Simulation summary

With r2SCAN, we obtain for the (100) surface of BP (F-43m) (18.1 Å slab, cut between atomic planes 1.13 Å apart, with P outermost on one side and B on the other, reconstructed in a cell of 3.21 × 6.41 Å, on the side cut with P outermost, for the P atom 2.30 Å below the outermost atom) (remark: may depend on the slab's thickness) a Bader charge of -0.60 e and a minimum P-B distance of 1.937 Å.

Calculations on a (10-10)-oriented surface of Pd2Al3 (P-3m1, No. 164) (D513 structure, 18.2 Å slab, cut between atomic planes 1.22 Å apart, with Al outermost on one side and Pd and Al on the other, reconstructed in a cell of 5.16 × 8.43 Å, on the side cut with Pd and Al outermost, for the outermost Pd atom) with r2SCAN yield a Bader charge of -1.91 e and a minimum Pd-Al distance of 2.429 Å.

Calculations on a (10-10)-oriented surface of SiO2 (silicon dioxide) (P3121, No. 152) (α-quartz structure, 17.0 Å slab, a corrugated cut whose sides interlock by 1.15 Å, with O outermost on both sides, reconstructed in a cell of 7.31 × 7.31 Å at 96°, on one of the slab's two faces, for the O atom 0.04 Å below the outermost atom) with r2SCAN (remark: the slab may have begun to change phase, so it may depend on the thickness; may depend on the slab's thickness) yield a Bader charge of -1.61 e and a minimum O-Si distance of 1.62 Å.

With r2SCAN, we obtain for a (110)-oriented surface of CeO2 (cerium(IV) oxide) (Fm-3m, No. 225) (fluorite-type structure, 15.4 Å slab, stepped termination in a 3.85 × 10.88 Å cell, Ce atom 1.87 Å below the outermost atom) (remark: may depend on the slab's thickness) a Bader charge of 2.37 e and a minimum Ce-O distance of 2.285 Å.